monoclinic YAl₃N₄ in Cm, Pd_Y center, an ordered alloy | r²SCAN with HSE06 band edges (remark: such peaks were too low in GaN) | emission peak energy for radiative hole capture in charge state -1: 1.60 eV
aminated monoclinic HfO2(001), with 3.8 bridging NH2 and 3.8 bridging OH per nm², reaction N-H* + ZnEt2 → N-ZnEt* + C2H6 (first ligand exchange), 1.06 nm² cell | rev-vdW-DF2//r²SCAN+rVV10 (remark: not checked against measurements) | initial-state adsorption energy ΔE_ads (negative if energetically favourable): -0.82 eV | final-state energy with the by-product desorbed, referenced to the isolated reactants: -0.85 eV | overall reaction energy at the most favourable site found (isolated reactants → isolated products): -0.95 eV | ΔE_rxn from separated reactants to products still adsorbed on the surface: -0.96 eV | volatile by-product desorption energy: 0.11 eV
CH₃C(CH)CH₃* → CH₃C(C)CH₃* + H* on Al/Ru-terminated RuAl(110) | harmonic transition-state theory on rev-vdW-DF2 (remark: this method missed its lab check on barriers) | lg(k_fwd/s⁻¹) at 200 °C: 11.8 | lg(k_fwd/s⁻¹) at 300 °C: 12.2 | lg(k_fwd/s⁻¹) at 400 °C: 12.4 | common logarithm of the rate constant of the back reaction in s⁻¹ per site, at 300 °C and unit coverages: 5.8
reaction Al(CH3)2Cl* → Al(CH3)Cl* + CH3* on Al-terminated γ-TiAl(110) precovered with 8.8 CH3 per nm², 1.37 nm² cell | optB88-vdW//rev-vdW-DF2 (remark: the same calculation in rev-vdW-DF2 missed its lab check on clean surfaces' barriers; the layer has a lower arrangement that the search missed; the barrier may be too high, as the path starts above the reactants' lowest state; the saddle has no imaginary mode on a rigid slab; the surface itself rearranges; counts from the reactant's rearranged layer; the top may be too high, as its layer is in a higher form than the reactant's; the search may have missed a lower arrangement of the layer; may include a further rebuilding of the surface; the layer is metastable; DFT didn't follow the whole path; it binds differently on the clean surface) | change in transition-state energy from the clean surface, with both energies relative to the gas: 1.39 eV
a-HfO₂ on a-In₂O₃, O vacancy with added N (charge +5; 0.4 Å into the amorphous In2O3 from the interface; nearest its centre are N at 0.0 Å, O at 1.2 Å and O at 1.3 Å) in a stack | PBEsol on HSE06 geometries (remark: atoms' shifts narrowly missed their lab check; one small model of the interface; includes a wider rearrangement of the stack; an unsure alignment; atoms move off their sites; the passivant doesn't stay bonded at the defect; a lower structure may be missing) | defect-induced In 3d BE shift in the initial-state approximation (one atom, 3.5 Å from the defect center): 0.75 eV | defect-induced O 1s BE shift in the initial-state approximation (one atom, 3.6 Å from the defect center): 1.09 eV | defect-induced O 1s BE shift in the initial-state approximation (one atom, 3.7 Å from the defect center): 0.81 eV | defect-induced Hf 4f BE shift in the initial-state approximation (one atom, 3.7 Å from the defect center): 0.39 eV
Rh_i in amorphous TiSi₂O₆, charge +3, Fermi level at mid-gap, mean over cells' lowest sites | HSE06 on r²SCAN geometries (remark: not checked against measurements; a learned potential made the glass) | solution energy relative to a free Rh atom: -1.68 eV
BP:C (F-43m, [C] = 2.7×10²¹ cm⁻³, 6.25% of the B sublattice), periodic array of neutral dopants, at the undoped r2SCAN lattice, no spin-orbit coupling | LAK on r²SCAN geometries (remark: not checked against measurements) | valence-band shift ΔE_v relative to the undoped crystal, aligned at the host cores: -0.148 eV | spectral weight retained by the valence band edge: 97 % | C contribution to the valence band maximum: 2.2 % | CBM shift upon doping, with host-core alignment: -0.233 eV | conduction-band-edge spectral weight after doping: 89 % | C character of the CBM: 6.7 %
amorphous multicomponent oxide with In, Ga and Zn cations in a mole ratio of 1:2:1, O atom (bonded to 4 In; 2.77 Å from the defect) at an O vacancy holding two H (charge 0; as two H on metals; the missing O was bonded to 2 In, 1 Ga and 1 Zn; nearest metals Zn at 2.1 Å, In at 2.2 Å, Ga at 2.3 Å, In at 2.4 Å and In at 3.3 Å) | LAK on r²SCAN geometries (remark: such values missed their lab check; a learned potential made the glass) | ¹⁷O C_Q: -1.90 MHz
interstitial H in amorphous In-W-Zn oxide (In:W:Zn = 3:1:2), 155-atom sample no. 2, Fermi level at the conduction band minimum, against ½H2 | HISS (remark: a learned potential made the glass; not checked against measurements; includes a lasting rearrangement of the glass) | lowest formation energy over all sites for a hydroxyl next to two trapped electrons at charge -1: -1.57 eV
gas-phase proton-transfer reaction Hf(OH)₃I + H₂O → Hf(OH)₄ + HI | PBE0-D3(BJ)//ωB97X-D3(BJ) (remark: the same calculation in ωB97M-V missed its lab check on transition metals' reaction enthalpies) | heat of reaction ΔH at 298 K: 34.0 kJ/mol
CCCH₂CH₂CHO* + O* → CCCH₂CH₂CO* + OH* step on the (100) surface of Ir | rev-vdW-DF2 | d(C–H) at the transition state for the bond being cleaved: 1.27 angstrom | H-O separation at the saddle point for the nascent bond: 1.34 angstrom | abs(ν_imag) at the TS, rigid slab: 1085 cm^-1 | net Bader charge of the adsorbate at the transition state: -1.31 e | zero-point energy contribution to the forward activation barrier: -0.05 eV
SiC in P63mc, N on Si's site at the C core of the Frank partial of vacancy type, 4H polytype, Burgers vector 1/4[0001], line along ⟨11-20⟩, fault plane (0001), lowest core structure found, one defect per 12.3 Å of line | dielectric-dependent r²SCAN hybrid on r²SCAN geometries (remark: the same calculation in r2SCAN missed its lab check in Si; the clean core has a lower form, which was corrected for) | E_b to the dislocation (q = +1, E_b > 0 attractive): 3.96 eV
amorphous gallium zinc oxide with an atomic Ga:Zn ratio of 1:1, O atom (bonded to 1 Ga and 3 Zn at 1.86 to 2.04 Å), defect-free, quenched sample 8 | r²SCAN with semicore states (remark: such values missed their lab check; a learned potential made the glass) | ¹⁷O C_Q: -2.88 MHz
amorphous gallium zinc oxide with an atomic Ga:Zn ratio of 1:2, O atom (bonded to 1 Ga and 2 Zn; 3.33 Å from the defect) at an O vacancy with one H 2.4 Å away (charge -1; as H on metal; the missing O was bonded to 1 Ga and 3 Zn; the metals nearest to the vacant site are Zn at 1.6 Å, Ga at 1.8 Å, Zn at 2.0 Å, Zn at 2.5 Å and Zn at 3.5 Å) | LAK on r²SCAN geometries (remark: such values missed their lab check; a learned potential made the glass; metals trap two of the electrons, and in HSE06 such forms are almost never as stable as charge +1) | ¹⁷O C_Q: 3.85 MHz
uncovered (0001) face of cobalt, C atom (in C6H5S; bonded to H and 2 C, and to Co of the surface; C-C 1.43 to 1.44 Å, C-surface Co 2.04 Å; one of 2 alike) of reacted PhSH (split into C6H5S (on Co) and H (on Co)), coverage 1.19 per nm² | RPBE ΔSCF on r²SCAN+rVV10 geometries (remark: not checked against measurements; other products may be lower) | core-level C 1s binding-energy shift (relative to C bonded to H and 2 C in gaseous PhSH, C-C 1.39 Å, the higher in binding energy of 2 such, after adding the adsorbate-free surface's work function): -1.15 eV
hydrogen at an interstitial site near the interface of nitrided SiO₂ with the polar basal faces of 4H-SiC, 4.7 Å into the 4H-SiC from interface 2, the C face, (000-1), of 4H-SiC against nitrided SiO2, bonded to 1 C at charge +1, bonded to 4 Si at charge -1 | HSE06 (remark: one site in one model) | net spin moment of the cell at charge +1: 0.00 μB | minimum bond length at the H atom (H–C bond), charge state +1: 1.112 angstrom | IAO charge on the hydrogen atom (q = +1): 0.26 e
α-Al₂O₃ in R3̄c, nearest-neighbor N_O–Zr_Al pair, charge -1, spin 1/2, about C1 symmetry, nucleus: O with 3 Al at 1.81 to 2.04 Å and 1 Zr at 2.22 Å, 2.22 Å from the atom with the most spin | r²SCAN on HSE06 geometries (remark: in a test radical the isotropic part was over 25% off the all-electron value) | isotropic part of the ¹⁷O hyperfine tensor: -13.4 MHz | ¹⁷O anisotropic hfi parameter (A∥ − a)/2: -3.67 MHz
Mo in Im-3m, free-standing 4.91 nm thick (110) film, 22 atomic layers, 300 K, current along [1-1-1] | PBEsol + non-self-consistent spin-orbit coupling on rescaled r²SCAN geometries (remark: not checked against measurements) | width-normalized ballistic conductance: 80.4 G₀/nm | ballistic Landauer conductance per cross-sectional area G/A: 1.28 ×10¹⁵ S/m² | specific ballistic conductance (G/A) divided by its bulk value: 1.00 | σ/σ_bulk (same constant τ): 0.900
CH2 adsorbed on Ni-terminated δ-Ni2Si(100) (axes b < a < c) precovered with 7.6 CH3 per nm², 1.05 nm² cell | RPBE//rev-vdW-DF2 (remark: the same calculation in rev-vdW-DF2 missed its lab check on clean surfaces; the search may have missed a lower arrangement of the layer) | formation energy relative to CH₄(g) and H₂(g): 2.57 eV | weakening of adsorption relative to the clean surface (positive if weaker): 1.18 eV
InAl3P4 in P-43m, vanadium (V, which isn't a vacancy) on In's site, an ordered alloy | DD-RSH-CAM (remark: less sure for a partly filled d or f shell; this method missed its lab check) | (0/-1) defect level above the top of the valence band: 1.85 eV | (0/-1) defect level below the bottom of the conduction band: 0.70 eV
amorphous In-Ga oxide (In:Ga = 1:2), O atom (neighbours Ga at 1.80 Å (which has 3 O), In at 2.10 Å (6 O), In at 2.24 Å (7 O); 2.86 Å from the defect) at an O vacancy with one H 2.4 Å away (charge 0; as H on metal; the missing O was bonded to 2 In and 1 Ga; the metals nearest to the vacant site are Ga at 1.7 Å, In at 2.0 Å, In at 2.6 Å, In at 3.1 Å and Ga at 3.5 Å) | r2SCAN (remark: not checked against measurements; a learned potential made the glass; this form is never the stable one in HSE06) | isotropic component of the ¹⁷O hyperfine tensor: -49.4 MHz | principal ¹⁷O hyperfine coupling constant of smallest magnitude: -38.6 MHz | ¹⁷O HFC tensor principal value of intermediate magnitude: -38.7 MHz | ¹⁷O hyperfine tensor eigenvalue of greatest magnitude: -70.7 MHz
amorphous indium gallium oxide with an atomic In:Ga ratio of 1:1, O atom (bonded to 3 In; 2.45 Å from the defect) at an O vacancy holding two H (charge +2; as one H on metal and a hydroxyl; the missing O was bonded to 2 In and 2 Ga; nearest metals Ga at 2.0 Å, In at 2.3 Å, Ga at 2.3 Å, In at 3.0 Å and In at 3.3 Å) | r2SCAN (remark: such values missed their lab check; a learned potential made the glass) | ¹⁷O C_Q: 4.21 MHz | η (EFG): 0.34
Si_Sn in a puckered SnS single layer without substrate | HSE06 (remark: the same atoms are lower as another defect; such sites, shapes and spins missed their lab check) | spin magnetic moment per supercell, charge state +2: 0.0 μB | nearest-neighbor Si–S distance in charge state +2: 2.03 angstrom | Bader charge of the Si atom in charge state +2: 2.56 e | spin magnetic moment per supercell, charge state +1: 1 μB | nearest-neighbor Si–S distance in charge state +1: 2.13 angstrom | Bader charge of the Si atom in charge state +1: 1.95 e
the reaction SiH3CH3* → CH3* + SiH3* on Si-terminated Mo3Si(110) precovered with 8.9 Si per nm², 1.35 nm² cell | harmonic transition-state theory on optB88-vdW//rev-vdW-DF2 (remark: the same calculation in rev-vdW-DF2 missed its lab check on clean surfaces' barriers; the surface itself rearranges) | lg(k_fwd/s⁻¹) at 200 °C: -5.4 | lg(k_fwd/s⁻¹) at 300 °C: -2.8 | lg(k_fwd/s⁻¹) at 400 °C: -0.9 | common logarithm of the rate constant of the back reaction in s⁻¹ per site, at 300 °C and unit coverages: -9.4 | base-10 logarithm of the reactive sticking coefficient at 300 °C: -13.6